{"formula": "Cd8SO4SeTe2", "sg": "Pm", "xc": "DFT-PBEsol", "formation energy [eV/atom]": -0.64}
{"formula": "Mg4VO5", "sg": "I4/m", "xc": "DFT-HSE06", "remark": "not the ground state", "formation energy [eV/atom]": -2.73}
{"formula": "Sc3InN2", "sg": "P63/mmc", "xc": "OFR2", "remark": "doubtful: it includes the strain energy of another functional's geometry", "formation energy [eV/atom]": -1.64}
{"formula": "RbSeO4F", "sg": "P-1", "xc": "DFT-PBEsol", "formation energy [eV/atom]": -0.92}
{"formula": "ScHfIr2", "sg": "P4/mmm", "xc": "r²SCAN+SOC", "remark": "doubtful: it includes the strain energy of another functional's geometry", "formation energy [eV/atom]": -1.05}
{"formula": "Fe3Co2Pd", "sg": "P4/mmm", "xc": "optB88-vdW", "remark": "doubtful: it includes the strain energy of another functional's geometry", "formation energy [eV/atom]": -0.02}
{"formula": "FeNiCu2", "sg": "P4mm", "xc": "DFT-PBEsol", "formation energy [eV/atom]": 0.04}
{"formula": "YAu4", "sg": "C2/m", "xc": "PET-OMAD-S (machine-learned potential)", "formation energy [eV/atom]": -0.61}
{"formula": "Ca2FeO3Br", "sg": "P4/nmm", "xc": "rVV10", "remark": "not the ground state", "formation energy [eV/atom]": -2.38}
{"formula": "Pd2TeSe6", "sg": "P-31m", "xc": "SevenNet-l3i5 (machine-learned potential)", "formation energy [eV/atom]": -0.17}
{"formula": "HfZrSnS2Te3Se", "sg": "Cm", "xc": "rVV10", "formation energy [eV/atom]": -0.86}
{"formula": "Zr8Si", "sg": "I4/mmm", "xc": "mBEEF", "remark": "doubtful: it includes the strain energy of another functional's geometry", "formation energy [eV/atom]": -0.14}
{"formula": "RbScHgF6", "sg": "P312", "xc": "DFT (LDA)", "remark": "doubtful: it includes the strain energy of another functional's geometry", "formation energy [eV/atom]": -3.13}
{"formula": "Be6Mn8Si6O24SeS", "sg": "P23", "xc": "DFT-HSE06", "remark": "not the ground state", "formation energy [eV/atom]": -2.56}
{"formula": "Ti6TaIn5", "sg": "Cmmm", "xc": "r²SCAN+SOC", "remark": "doubtful: it includes the strain energy of another functional's geometry", "formation energy [eV/atom]": -0.20}
{"formula": "Al5P3Sb2", "sg": "Imm2", "xc": "OFR2", "remark": "doubtful: it includes the strain energy of another functional's geometry", "formation energy [eV/atom]": -0.43}
{"formula": "ordered ZnSn0.5Ge0.5S3", "sg": "R3", "xc": "PBEsol+D3", "remark": "doubtful: it includes the strain energy of another functional's geometry", "formation energy [eV/atom]": -0.62}
{"formula": "Ta5W3", "sg": "P4/mmm", "xc": "optB88-vdW", "remark": "doubtful: it includes the strain energy of another functional's geometry", "formation energy [eV/atom]": -0.09}
{"formula": "indium niobate", "sg": "I4_1/a", "xc": "DFT-HSE06", "formation energy [eV/atom]": -2.30}
{"formula": "Ni4TiSi3", "sg": "Cmm2", "xc": "DFT (LDA)", "remark": "doubtful: it includes the strain energy of another functional's geometry", "formation energy [eV/atom]": -0.51}
{"formula": "Ga5AlAs4Sb2", "sg": "Pmm2", "xc": "DFT-HSE06", "formation energy [eV/atom]": -0.38}
{"formula": "Nb4Mo3Cr", "sg": "P4/mmm", "xc": "MACE-MPA-0 (machine-learned potential)", "formation energy [eV/atom]": -0.06}
{"formula": "MgAu2AgAl2", "sg": "P-3m1", "xc": "DFT-HSE06", "remark": "doubtful: it includes the strain energy of another functional's geometry", "formation energy [eV/atom]": -0.38}
{"formula": "Nb6FeAs2", "sg": "P-62m", "xc": "optB88-vdW", "remark": "doubtful: it includes the strain energy of another functional's geometry", "formation energy [eV/atom]": -0.31}